| crystal | symmetry | functional | calculated bandgap energy [eV] |
|---|---|---|---|
| C$_5$N$_4$ | #82 | HSE06 hybrid DFT | 5.62 |
| Sc$_5$Pt$_4$Hg | #123 | r2SCAN meta-GGA | 0.00 |
| Cs3LuI6 | C2 | HSE06 hybrid DFT | 4.80 |
| BaYCuSe$_3$ | #63 | an optimally tuned hybrid with spin-orbit coupling | 2.25 |